{"compound": "CaPb3S2Se2", "space_group": "R-3m", "method": "WC", "directionally averaged hole effective mass (harmonic mean) [m₀]": 0.169}
{"compound": "orthorhombic ZnBeCd3SeTe4", "space_group": "C222, #21", "method": "rSCAN", "directionally averaged hole effective mass (harmonic mean) [m₀]": 0.254}
{"compound": "monoclinic intermetallic MnFeCo2", "space_group": "P2/m, #10", "system": "+3% uniaxial strain parallel to [100]", "method": "MEAM (force field)", "strain energy per atom [meV/atom]": 8.788, "uniaxial normal stress (compression negative) [GPa]": 7.997}
{"compound": "tetragonal HgZnTe2 (mercury zinc telluride)", "space_group": "P-4m2, #115", "system": "-2.25% uniaxial strain parallel to [110]", "method": "PBE", "remark": "without LO-TO splitting", "highest Γ-point phonon frequency [1/cm]": 162}
{"compound": "D022 Pd3V", "system": "(001) biaxial strain, ε = -1.2%", "method": "revPBE", "calculated E_g [eV]": 0.00}
{"compound": "monoclinic CuCo2AlO4 (copper cobalt aluminum oxide)", "space_group": "C2/m, #12", "system": "(001) biaxial strain, ε = -1.5%", "method": "PBEsol", "volume per atom [Å³ per atom]": 9.7}
{"compound": "Sc3InN4", "space_group": "C2/m", "system": "+1.6% biaxial strain in the (100) plane", "method": "SevenNet-l3i5+D3(BJ) (machine-learned potential)", "volume per atom [Å³ per atom]": 11.9}
{"compound": "MnP-type NiSi", "space_group": "Pnma, #62", "method": "r2SCAN", "density of states within about 0.2 eV of the Fermi energy [states/eV per atom]": 0.258}